First-principles data

HSE06-D3(BJ)//r2SCAN+rVV10 run on m-ZrO2(-111) fluorinated to 18.0 F per nm², reaction Zr* + 4 F* + 3 HCOOH(g) → Zr vacancy + ZrF(HCOO)3(g) + 3 HF(g) at a top Zr atom (originally bonded to 6 F; already out on the surface, 6.4 Å from its lattice site), with surface reconstruction, 1.33 nm² surface cell (remark: r2SCAN+rVV10 missed its lab check on which materials etch; the surface has many rebuilt forms, and lower ones may exist; the surface is metastable, as it has a lower form) finished: overall reaction energy, normalised to the number of atoms removed = 3.06 eV
HSE06-D3(BJ)//r2SCAN+rVV10 with a ωB97M-V cluster correction run on Br-Si(100) surface (2×1, 1 Br on each dimer atom), etch step (*Si)2(*SiBr)SiBr + H2O(g) + H2O(g) → (*Si)2(*SiBr)Si(OH) + HBr(g) + H2O(g) (H2O replacing Br, with a second H2O as the proton's relay), cell area 1.18 nm² (remark: r2SCAN+rVV10 missed its lab check on barriers) finished: activation barrier relative to the adsorbed reactants = 0.72 eV, energy of the transition state with respect to the infinitely separated reactants = 0.19 eV, backward activation energy Ea,b (adsorbed products as reference) = 0.60 eV, overall Ea (max. rise from any state to a later one, incl. desorption) = 0.76 eV
r2SCAN+rVV10 run on rhombohedral bismuth selenide, point defect Cr_i finished: nearest-neighbour distance dNN of Cr (neighbour: Se), charge +3 = 2.60 Å, nearest-neighbour distance dNN of Cr (neighbour: Se), charge +2 = 2.63 Å, nearest-neighbour distance dNN of Cr (neighbour: Se), charge +1 = 2.67 Å
optB86b-vdW on r2SCAN geometries run on orthorhombic titanium disilicide (space group Cmcm), point defect Zn_i (remark: not checked against measurements) finished: Zn defect formation energy (reference: elemental bulk Zn) = 3.57 eV